TaAlSi [P3212, trigonal]; DFT (PBEsol); DOS within ~0.2 eV of E_F: 0.459 states/eV per atom
ordered Ta0.5Nb2.5Co [I4/mmm, tetragonal]; LDA (VWN); DOS within ~0.2 eV of E_F: 1.117 states/eV per atom